Computed values

Cs3KRb2Au3Br3 (space group #8) by DFT-HSE06 => calculated Eg 3.4 eV
Hf2NbC2N (space group I4mm) by HISS+SOC => calculated Eg 0.0 eV